the aqueous reaction H2O2 + H16GeOSi9 (SMILES O[Si]12[SiH2][SiH]3[SiH2][SiH]([SiH2][SiH]([SiH2]3)[GeH2]1)[SiH2]2) → H2O + H16GeO2Si9 (SMILES O[Si]12[O][GeH2][SiH]3[SiH2][SiH]([SiH2][SiH]([SiH2]3)[SiH2]1)[SiH2]2) (undissociated molecules at 1 mol/L in pure water, no explicit solvent) was studied in r2SCAN-D4/SMD//B3LYP-D4 (remark: checked against only a few measurements), where its free energy of reaction ΔGr (T = 25 °C) equals -416.4 kJ mol⁻¹. The reaction O(surface) + Cl2(g) → 2 Cl(surface) + 1/2 O2(g) on hexagonal La2O3(0001) surface, bare to begin with, after 7.5 O per nm² were each replaced by 2 Cl (1.20 nm² slab cell) was studied in HSE06//r2SCAN+rVV10 (remark: not checked against measurements; a rebuilt layer, which a real surface needn't reach), where its average reaction energy from zero to this coverage equals -2.09 eV. Be-substituted cubic BN (F-43m) ([Be] = 2.7×10²¹ cm⁻³, 3.12% of B sites) (periodic neutral impurities, r2SCAN lattice of the undoped host, spin-orbit coupling neglected) was studied in LAK on r2SCAN geometries (remark: not checked against measurements), where its band velocity at the Fermi surface normalized to the undoped band's (corrected for the dopant array's band folding) equals 0.95, its retained spectral weight (unfolded band, Fermi surface) equals 89 %, its Be contribution to the band at the Fermi level equals 2.7 % and its contribution of the replaced host atom to the band at the Fermi surface before doping equals 0.5 %. Within HSE06, N_O + H near the interface of amorphous SiO2 on amorphous InGaZnO4 (in the amorphous InGaZnO4, 3.0 Å away from interface 1) (remark: one site in one model; includes a wider rearrangement of the stack; an unsure charge correction; the passivant doesn't stay bonded at the defect; not checked against measurements) is found to have a ΔE_pass relative to H2 molecules, EF at mid-gap of a-InGaZnO4 (negative = exothermic) of -2.12 eV. the first transition state in the aqueous cleavage of the Si-H bond of SiH(SiH3)F-H (a cluster model of silicon) by water (3 further explicit waters, in pure water, associative path; at this point: Si-O forms and 2 H transfers) was studied in ωB97M-V/SMD//B3LYP-D4, where its bond order (Wiberg) of the Si–H linkage to the departing fragment equals 0.90, its IAO charge on the central Si atom equals 0.93 e, its charge of the departing H atom in the intrinsic atomic orbital basis equals -0.20 e and its Si-O Wiberg bond order (forming bond) equals 0.43. HNMe2 adsorbed on bare α-Al2O3(1-102) (molecular adsorption, coverage 0.82 nm⁻²) was studied in RPBE-D3//r2SCAN+rVV10, where its Ead (negative values indicate attraction to the surface) equals -1.84 eV. Within r2SCAN+rVV10, H-terminated Ge(110) (one H per top Ge atom) with 1.5 HCl per nm² adsorbed (1.36 nm² slab cell) (remark: a rebuilt layer, which a real surface needn't reach) is found to have a mean Bader charge of lifted surface Ge bonded to 1 H from the added atoms, before modification of 0.31 e, a Bader charge after modification (mean), lifted surface Ge bonded to 1 added H of 1.00 e, a mean interatomic distance r(Ge–Ge) in the intact back bonds before the surface is modified, for a lifted surface Ge that goes on to bind 1 added H of 2.431 Å and an avg. d(Ge–Ge) of intact backbonds after modification (lifted surface Ge bound to 1 added H) of 2.422 Å. An O atom (in HO2; bonded to O, and to Si of the surface) of reacted O2 (turned into HO2 (with H from the slab, on Si)) on α-cristobalite SiO2(101) with 4.9 Si-H per nm² (coverage 0.61 per nm²) was studied in r2SCAN on r2SCAN+rVV10 geometries (remark: other products may be lower), where its Bader atomic charge q(O) in the electronic ground state equals -0.81 e. An In atom (bonded to 5 O at 2.08 to 2.17 Å) in amorphous In-Ga oxide (In:Ga = 1:1) (defect-free, quenched sample 8) was studied in r²SCAN (remark: such values missed their lab check, which had only other elements; a learned potential made the glass), where its ¹¹⁵In nuclear quadrupole coupling constant (C_Q) equals 172 MHz and its η (EFG) equals 0.37. The band of the symmetric N-H stretch of hydrogen-bonded NH2 bonded to Si (one mode per cell) at the reacting site after the step N-H* + Ru(EtCp)(dmpd) → N-Ru(EtCp)* + Hdmpd (dmpd = 2,4-dimethylpentadienyl) on (0001) surface of β-Si3N4 bearing 6.0 NH2 and 6.0 NH per square nanometer (1.5 nm² per periodic cell) was studied in r2SCAN+rVV10 (remark: such values missed their lab check in r2SCAN+rVV10; the product may have lower forms; rough for a hydrogen-bonded group), where its anharmonic frequency (Morse estimate) equals 3248 cm⁻¹. the Lu + Hg system (two neutral atoms in free space) (ΔE = E_pair − ΣE_atom, lowest electronic state identified) was studied in scalar-relativistic CCSD(T) (remark: not checked against measurements), where its interatomic potential at 0.9 Å equals 502.1 eV, its interatomic potential at 1 Å equals 307.7 eV, its interatomic potential at 1.1 Å equals 194.0 eV, its interatomic potential at 1.2 Å equals 125.2 eV, its interatomic potential at 1.3 Å equals 82.26 eV and its interatomic potential at 1.4 Å equals 54.86 eV. An ordered monolayer of the thiol C6H6S (R-SH → RS* + ½ H2, R = phenyl) on adsorbate-free Ir(111) surface (Γ = 3.93 molecules nm⁻², 2/cell) was studied in BEEF-vdW on rev-vdW-DF2 geometries (remark: this kind of calculation missed its lab check; such changes were mostly too negative), where its change in work function after coating (Δφ) equals -1.72 eV.